Calculated properties

crystal & symmetry & system & functional & remark & ⁹¹Zr hyperfine interaction tensor eigenvalue closest to zero [MHz] & intermediate-magnitude principal value of the ⁹¹Zr hyperfine tensor [MHz] & ⁹¹Zr hyperfine interaction tensor eigenvalue of greatest magnitude [MHz] \\
\hline
monoclinic ZrO2 & P21/c & Y on Zr's site next to interstitial H, charge -1, spin 1/2, about C1 symmetry, nucleus: Zr with 7 O at 2.08 to 2.26 Å, 3.24 Å from the atom with the most spin & HSE & hardly checked against measurements for such a metal; this charge is never the stable one; much of the isotropic part may be the PAW potential's error; the isotropic part is numerically unsure by about 3 MHz; the orbital term is left out, and may be large; the isotropic part lacks core polarization & 17.7 & 33.9 & 38.6 \\